Computed values

Rh(001) on Ti-terminated tetragonal perovskite-type PbTiO3(100) by r2SCAN+rVV10 => interface distance d_int 1.72 Å
Pnma Cr3C(010) on P-3m1 Ba5Nb4O15(0001) by r2SCAN+rVV10 with HSE06 band edges (remark: this method failed a lab check: a barrier's change between two metals on one substrate) => electron Schottky barrier 0.27 eV, hole Schottky barrier 3.83 eV
V(110) on NiGe(210) (MnP structure) by r2SCAN+rVV10 => interface distance d_int 1.87 Å
interface between LaGe and CdTe(110) by r2SCAN with HSE06 band edges (remark: this method failed its lab check) => electron Schottky barrier -0.19 eV, hole Schottky barrier 1.43 eV
Ti3Ge(100)/MgSiN2(010) interface by r2SCAN+rVV10 (remark: this method failed a lab check: work of separation) => work of separation 2.84 J/m^2
ZnCN2(100)/Si3Ge(210) [diamond structure (310)] interface by r2SCAN+rVV10 => work of separation 1.47 J/m^2, shortest distance across the interface 1.83 Å, interfacial dipole shift -0.20 eV
Si0.96875Sn0.03125/Si0.5625Ge0.4375 on Si0.5Ge0.5(110) by HSE06 + spin-orbit coupling => CBO (Si0.5625Ge0.4375 relative to Si0.96875Sn0.03125) 0.232 eV, VBO (Si0.96875Sn0.03125 relative to Si0.5625Ge0.4375) -0.189 eV, theoretical bandgap of Si0.96875Sn0.03125 0.963 eV, theoretical bandgap of Si0.5625Ge0.4375 1.005 eV
Rh(111) on rock salt-type SrO(001) by r2SCAN+rVV10 => interface distance d_int 2.50 Å